Formula  Symmetry  Case  Functional  Remark  Substitutional energy [eV]
ordered W₀.₇₅Mo₀.₂₅S₁.₂₅Te₀.₇₅  P3m1  substitutional Sb impurity at the W site (Sb_W) (site 1 of 3), 1 out of 9  rVV10  -  3.87
ZrTi2NiSi4  Pm  V substituting for Zr, 1 in 4  PET-OMat-S (machine-learned potential)  -  1.22
rhombohedral LaCuO₃  -  substitutional Zr impurity at the Cu site (Zr_Cu), 1 out of 8  PET-MAD-S 1.6 (machine-learned potential)  -  -7.86
trigonal BaSi2  P-3m1  Ta substituting for Ba, 1 in 9  DFT (PBEsol)  -  2.87
Ca₂AsH  Cmcm  substitutional Sc impurity at the Ca site (Sc_Ca) (12-fold site), 1 out of 16  DFT (PBEsol)  -  0.33
ilmenite cadmium metastannate  R-3  substitutional P impurity at the Cd site (P_Cd), 1 out of 8  MS-PBEl  doubtful: it includes the strain energy of another functional's geometry  1.30
ordered Sc₀.₅In₀.₅N  Pmc2₁  substitutional Sn impurity at the Sc site (Sn_Sc), 1 out of 8  r2SCAN meta-GGA  -  4.59
VNi₃Se₄  P-43m  substitutional Mn impurity at the vanadium site (Mn_V), 1 out of 4  AM05  doubtful: it includes the strain energy of another functional's geometry  1.09
monoclinic zinc tungsten oxide  -  substitutional Sc impurity at the Zn site (Sc_Zn), 1 out of 4  HSE06 hybrid DFT  -  -4.20
Sn₂Si₅  P1  substitutional B impurity at the Si site (B_Si) (site 10 of 10), 1 out of 20  DFT-LDA  doubtful  0.60
Cu2CrSe4  P-42m  V substituting for Cr, 1 in 4  PET-OMat-S (machine-learned potential)  doubtful: it includes the strain energy of another functional's geometry  -1.06
Mn2SnS4  Cmmm  N substituting for S (5-fold site), 1 in 16  PET-OMat-S (machine-learned potential)  -  1.82
PdSi₃P₄  I-42m  substitutional As impurity at the Si site (As_Si) (site 1 of 2), 1 out of 12  HSE06 hybrid DFT  -  2.08
Rb₂KRhCl₆  P-3m1  substitutional Te impurity at the Cl site (Te_Cl), 1 out of 18  r2SCAN meta-GGA  -  2.66
Ta₅VPt₂  P-4m2  substitutional Cu impurity at the Pt site (Cu_Pt), 1 out of 8  r2SCAN meta-GGA  -  2.17
Sc₅Fe₂Cu  Fmmm  substitutional Au impurity at the Cu site (Au_Cu), 1 out of 4  HSE06 hybrid DFT  -  -2.04